Calculated properties

compound	case	method	remark	result
CH₃CH(CH₃)NCHCNCH(CH₃)CH₃ adsorbed on the (111) facet of CoSi₂ with Si as the terminating layer	-	rev-vdW-DF2	-	net Bader charge on the adsorbate -1.11 e; work function change on adsorption (one adsorbate per 1.49 nm²) -1.19 eV; highest harmonic wavenumber of the adsorbate 3042 cm-1
GaCl₃/wz-ZnO(101̄0), hydroxylated (terminal OH: 3.0 nm⁻², bridging OH: 3.0 nm⁻², H₂O: 3.0 nm⁻²)	intact molecule, surface coverage 0.75 nm^-2	r2SCAN+rVV10	a bond of the surface opens	net Bader charge on the adsorbate -0.14 e; vacuum level shift on adsorption 1.15 eV
CHCCHCCH on the silicon-terminated PtSi(011) surface, Miller index referred to axes b < a < c	-	rev-vdW-DF2	-	net Bader charge on the adsorbate -1.88 e; work function change on adsorption (one adsorbate per 1.58 nm²) -0.35 eV; highest harmonic wavenumber of the adsorbate 3029 cm-1
aniline adsorbed on amorphous HfO2 with 6.7 F per nm²	coverage 0.84 per nm², intact	r2SCAN+rVV10	one small patch, and a learned potential made the glass; the surface is metastable, as it has a lower form	net Bader charge on the adsorbate 0.13 e; vacuum level shift on adsorption -0.90 eV
SiMe3(NHSiMe3) adsorbed on bare Rh(111)	intact molecule, surface coverage 1.01 nm^-2	r2SCAN+rVV10	at best metastable, as a reacted form is lower in r2SCAN+rVV10	net Bader charge on the adsorbate 0.04 e; work function change on adsorption -0.91 eV
AlH adsorbed on the (110) facet of Al₃Ti with Al as the terminating layer	-	rev-vdW-DF2	-	net Bader charge on the adsorbate -0.15 e; work function change on adsorption (one adsorbate per 1.4 nm²) 0.07 eV; highest harmonic wavenumber of the adsorbate 1835 cm-1
cyclo[CH2CH2CH2CH2CH] adsorbed on Ni/Si-terminated NiSi(010) (axes b < a < c)	-	rev-vdW-DF2	-	net Bader charge on the adsorbate -0.63 e; work function change on adsorption (one adsorbate per 1.16 nm²) -0.43 eV; highest harmonic wavenumber of the adsorbate 2992 cm-1
H₂O on clean α-Al₂O₃(0001)	intact molecule, surface coverage 0.73 nm^-2	r2SCAN+rVV10	-	net Bader charge on the adsorbate 0.01 e; vacuum level shift on adsorption -0.38 eV